Computed values

ScPt2Co (space group No. 123) by PBEsol+SOC -> density of states within about 0.2 eV of the Fermi level 0.906 states/eV per atom, largest spin moment on one atom 1.454 μB, largest orbital moment on one atom, in size 0.107 μB